Simulation summary

At the GGA-PBE level, Cd3 Mg1 S2 Se2 (space group Cmm2) (1 + 1 superlattice) shows a heat of formation of -0.80 eV atom⁻¹.